Computed values

Compound & Case & Method & Remark & Result \\
\hline
amorphous In-Ga oxide (In:Ga = 1:5) & Ga atom (bonded to 5 O; 3.78 Å from the defect) at an O vacancy holding one H (charge +1; as H on metal; the missing O was bonded to 1 In and 2 Ga; nearest metals Ga at 1.7 Å, In at 2.1 Å, Ga at 2.3 Å, Ga at 3.2 Å and Ga at 3.4 Å) & LAK on r2SCAN geometries & such values missed their lab check; a learned potential made the glass & NQCC C_Q for Ga-71 14.4 MHz \\
amorphous Ga-Zn-O with Ga:Zn = 5:1 & Ga atom (bonded to 4 O; 2.54 Å from the defect) at two interstitial H from a split H2 (charge 0; as one H on metal and a hydroxyl; the metals nearest to either H are Ga at 1.6 Å, Ga at 2.4 Å, Ga at 2.5 Å, Zn at 2.8 Å and Ga at 3.0 Å) & LAK on r2SCAN geometries & such values missed their lab check; a learned potential made the glass & NQCC C_Q for Ga-71 19.5 MHz \\
amorphous Ga-Zn-O with Ga:Zn = 2:1 & Ga atom (bonded to 4 O; 3.52 Å from the defect) at an O vacancy holding two H (charge 0; as two H on metals; the missing O was bonded to 3 Ga; nearest metals Ga at 1.8 Å, Ga at 2.1 Å, Ga at 2.2 Å, Zn at 3.4 Å and Ga at 3.5 Å) & LAK on r2SCAN geometries & such values missed their lab check; a learned potential made the glass & NQCC C_Q for Ga-71 29.6 MHz \\
amorphous In-Ga-O with In:Ga = 1:2 & Ga atom (bonded to 5 O at 1.86 to 2.12 Å), defect-free quenched configuration #4 & DFT (r2SCAN) & such values missed their lab check; a learned potential made the glass & NQCC C_Q for Ga-71 -24.1 MHz; asymmetry parameter of the nuclear quadrupole interaction 0.35 \\
amorphous Ga$_2$O$_3$ (a-Ga$_2$O$_3$) & Ga atom (bonded to 4 O; 3.02 Å from the defect) at an O vacancy (charge +2; the missing O was bonded to 3 Ga; nearest metals Ga at 2.2 Å, Ga at 2.5 Å, Ga at 2.5 Å, Ga at 3.0 Å and Ga at 3.6 Å) & DFT (r2SCAN) & such values missed their lab check; a learned potential made the glass & NQCC C_Q for Ga-71 -14.4 MHz; asymmetry parameter of the nuclear quadrupole interaction 0.38 \\
amorphous Ga-Zn-O with Ga:Zn = 1:1 & Ga atom (bonded to 4 O; 3.15 Å from the defect) at interstitial H (charge -1; as H on metal; nearest metals Ga at 1.5 Å, Zn at 2.1 Å, Ga at 2.7 Å, Zn at 2.9 Å and Ga at 3.1 Å) & DFT (r2SCAN) & such values missed their lab check; a learned potential made the glass; usually not the lowest form at this charge & NQCC C_Q for Ga-71 -10.9 MHz; asymmetry parameter of the nuclear quadrupole interaction 0.49 \\
amorphous In-Ga-Zn-O (In:Ga:Zn = 1:2:1) & Ga atom (bonded to 5 O at 1.88 to 2.00 Å), defect-free quenched configuration #7 & HSE06 on r2SCAN geometries & such values missed their lab check; a learned potential made the glass & NQCC C_Q for Ga-71 -9.5 MHz \\
amorphous In-Ga-Zn-O (In:Ga:Zn = 1:4:1) & Ga atom (with a share of the trapped electrons; neighbours O at 1.85, 1.90 and 2.00 Å; nearest metal In at 2.61 Å; 2.61 Å from the defect) at interstitial H (charge -1; as a hydroxyl; nearest metals Ga at 2.3 Å, Ga at 2.4 Å, Ga at 2.6 Å, Ga at 2.7 Å and Ga at 2.8 Å) & LAK on r2SCAN geometries & such values missed their lab check; a learned potential made the glass; metals trap two of the electrons, and in HSE06 such forms are almost never as stable as charge +1; includes a lasting rearrangement of the glass & NQCC C_Q for Ga-71 20.4 MHz; asymmetry parameter of the nuclear quadrupole interaction 0.75 \\